elementary step CH2CN* → CHCN* + H* at the Co/Si-terminated (110) surface of CoSi2 by harmonic transition-state theory on optB88-vdW//rev-vdW-DF2 (remark: the same calculation in rev-vdW-DF2 missed its lab check on barriers) → log10(kf/s⁻¹) at 200 °C 5.4, log10(kf/s⁻¹) at 300 °C 6.8, log10(kf/s⁻¹) at 400 °C 7.8, log10 of the reverse rate coefficient in s⁻¹ per surface site at 300 °C, for unit coverages of the reacting species 8.2
splitting of surface-bound SiClI2 into surface-bound SiI2 and one chlorine adatom on the molybdenum/silicon-terminated (110) face of tetragonal MoSi2 by rev-vdW-DF2 (remark: not checked against measurements) → reaction energy at infinite separation of the adsorbed species 0.01 eV
silicon-rich hydrogenated amorphous silicon nitride (SiN:H) with 13% H (modelled as Si52N56H16), reaction Si-Si + HCl → Si-Cl + H-Si of one molecule with one Si-Si bond, at one 2.43 Å bond picked for a low transition state, with the attacked Si bonded to 1 H, 2 N and 1 Si, and the leaving Si to 3 N and 1 Si at angles of 91°, 98° and 145° to the bond by rev-vdW-DF2 on r²SCAN+rVV10 geometries (remark: not checked against measurements; the glass is a bond-switching model) → reactant complex energy with respect to the isolated molecule and the empty glass -0.43 eV
bare Mo(110), band of the bend of CH bonded to two C and two Mo (the 7th highest in wavenumber of 7 such; 3 modes per cell) at the reacting site before the step C5H5* + H* → CpH (earlier: CpH dissociates at a bond to H), 1.1 nm² cell by r²SCAN+rVV10 (remark: such values missed their lab check in r2SCAN+rVV10) → intensity-weighted average harmonic wavenumber 770 cm⁻¹, harmonic frequency ω of the deuterated analog (D for H) 613 cm⁻¹
amorphous In-Zn-O with In:Zn = 2:1, hydroxyl's O at interstitial H (charge -1; with two electrons trapped on metals) by r²SCAN ΔSCF (remark: a learned potential made the glass; most sites may ionize in a larger cell; some sites aren't minima in HSE06; most sites include a lasting rearrangement of the glass; most sites are probably less stable than at charge +1) → O 1s ΔBE spread (1σ over 33 sites) 0.36 eV
monoclinic ZrO2 in P21/c, Ca on Zr's site next to a vacancy of O, charge -1, spin 1/2, on the O site with 3 Zr at a mean 2.09 Å, about C1 symmetry, nucleus: Zr with 6 O at 2.04 to 2.26 Å, with the most spin by r²SCAN on HSE06 geometries → local spin population from Voronoi analysis 0.337 electrons
an N vacancy near the interface of amorphous Al2O3 on amorphous Si3N4, 1.2 Å into the amorphous Si3N4 from interface 2, at a site bonded to 3 Si, Fermi level at the VBM of amorphous Si3N4, against N2 molecules by HSE06 hybrid DFT (remark: one site in one model; not checked against measurements) → formation energy, charge state -1 6.94 eV
oxidation of the Si-Si linkage in Si(SiH3)F2-SiH3 (a molecular model of silicon) in aqueous media with H2O2 as the oxidant, multistep oxidation in 1 M etchant with 6 extra explicit solvent waters by LC-ωPBE-D3(BJ)/SMD//B3LYP-D4 (remark: this method missed its lab check) → Gibbs free energy of the reactant complex relative to the separated reactants at 25 °C 27.3 kJ mol⁻¹, Gibbs free energy change for forming the intermediate adduct from the separated reactants at 25 °C 31.2 kJ mol⁻¹, TS2 free energy at 25 °C referenced to infinitely separated reactants (Si-O bond making, Si-Si and O-O bond breaking, 2 H transfers) 85.0 kJ mol⁻¹, ΔG of the product complex vs. separated reactants (25 °C) -515.7 kJ mol⁻¹
pristine hexagonal La2O3(0001), C atom (bonded to 3 F and C; one of 2 alike) of intact adsorbed hexafluoroacetylacetone (enol), surface coverage 0.83 nm⁻² by PBEsol ΔSCF on r²SCAN+rVV10 geometries (remark: not checked against measurements; a little less sure, as it converged slowly) → core-level C 1s binding-energy shift relative to C bonded to 3 F and C in gaseous Hhfac, a mean over 2 such atoms -2.18 eV
magnesium oxide (MgO), (Ga_Mg–Sc_Mg) defect complex, charge +1, spin 1/2, about C2v symmetry, nucleus: O with 1 Ga at 2.02 Å and 5 Mg at 2.11 to 2.15 Å, 2.02 Å from the atom with the most spin, mean of 2 alike by DD-PBE0 on HSE06 geometries (remark: this charge is never the stable one) → ¹⁷O hyperfine coupling (Axx + Ayy + Azz)/3 -86.7 MHz, ¹⁷O anisotropic HFCC A_aniso (A∥ = A_iso + 2A_aniso) -8.79 MHz, ¹⁷O CQ -1.92 MHz, local spin population from Voronoi analysis 0.056 electrons
F/Au(111) with 13.7 F atoms nm⁻² adsorbed on the originally clean surface, reaction HF(g) → F(surface) + 1/2 H2(g), 0.87 nm² supercell by r²SCAN+rVV10 (remark: this method missed its lab check; a rebuilt layer, which a real surface needn't reach) → average reaction energy from zero to this coverage 1.03 eV
bare GaN(10-10), etch step NF3(g) → 3 F (each on 1 Ga) + N (on 1 N), which frees N2, with the surface's Ga-N formed, and Ga-N and Ga-N parted (NF3 breaking its N-F bond), 0.99 nm² cell by r²SCAN+rVV10 → slab HOMO energy vs. vacuum before the reaction step -5.88 eV, slab conduction band minimum (CBM) including surface states, relative to vacuum, before reaction -3.96 eV, change in outward dipole moment per cell from the initial surface to the transition state 0.21 e Å
solid Y(hmds)(C5Me5)2, molecular crystal, P-3 symmetry, primitive-cell Z = 6, hypothetical structure with the La analogue as template by r²SCAN+rVV10//rev-vdW-DF2 (remark: the same calculation in rev-vdW-DF2 missed its lab check on differences between like compounds) → static sublimation energy without vibrational contributions 151.3 kJ mol⁻¹, ΔH_sub(298 K) estimated as ΔE_static − 2RT 146.3 kJ mol⁻¹
SiO2(101) surface (α-cristobalite) bearing 4.9 OH/nm² as single silanols, reaction O-SbI2* + H2O → O-SbI(OH)* + HI (co-reactant's ligand exchange; following O-H* + SbI3 → O-SbI2* + HI; the grafted Sb is bonded to one O of the surface), 1.63 nm² supercell by ωB97M-V//r²SCAN+rVV10 with a CCSD(T) cluster correction (remark: r2SCAN+rVV10 missed its lab check on barriers; a lower path may exist) → barrier height referenced to the adsorbed state 1.30 eV, transition state energy with respect to the isolated reactants 0.63 eV, barrier for the back reaction of the adsorbed products 0.26 eV, overall barrier height, largest energy difference between any state and a later, higher one, counting desorption 1.30 eV
gallium arsenide (GaAs), (Te_As–H_i) defect complex, charge 0, atom: Ga with 1 H at 1.62 Å and 3 As at 2.43 Å, 1.6 Å from the defect by r2SCAN meta-GGA → Ga Bader charge q (ground state) 0.74 e, change in Ga Bader charge relative to the perfect crystal 0.07 e
CuAl2 in I4/mcm, Os migration by the vacancy mechanism, on Al's site, paired with a vacancy of Al, rich limits set by the pure elements or spontaneous vacancies, ignoring other compounds by RPBE on r²SCAN geometries (remark: the same calculation in r2SCAN missed its lab check; diffusion in real samples may be far faster) → activation energy for diffusion including vacancy formation in the copper-rich limit 1.80 eV, activation energy for diffusion including vacancy formation in the aluminum-rich limit 2.03 eV